Calculated properties

When LiAg2Al (Fm-3m) is calculated with rSCAN, the formation energy is -0.23 eV atom⁻¹.
We ran r2SCAN meta-GGA on GeSc2Se2Te2 (I-4m2) and found that its formation energy is -1.09 eV atom⁻¹.
We ran DFT (PBE) on TaWCo6 (P-6m2) (remark: doubtful: it includes the strain energy of another functional's geometry) and found that its formation energy is -0.11 eV atom⁻¹.
We ran rev-vdW-DF2 on HfZr2TiN4 (C2/m) (remark: doubtful: it includes the strain energy of another functional's geometry) and found that its formation energy is -1.93 eV atom⁻¹.